First-principles data

crystal	case	method	calculated energy gap of the unreacted thin slab including surface states [eV]	vacuum-aligned highest occupied eigenvalue of the initial slab [eV]	lowest unoccupied orbital energy of the unreacted slab on the vacuum scale [eV]	calculated E_LUMO − E_HOMO of the thin slab in the TS configuration (surface states counted) [eV]
α-cristobalite SiO2(101) with 4.9 single silanols per nm²	reaction O-AlMe2* + Me2NNH2 → O-AlMe(NHNMe2)* + CH4 (co-reactant's ligand exchange; following O-H* + AlMe3 → O-AlMe2* + CH4; the grafted Al is bonded to one O and one OH of the surface), 1.63 nm² cell	HSE06-D3(BJ)//r²SCAN+rVV10	5.93	-7.30	-1.37	6.26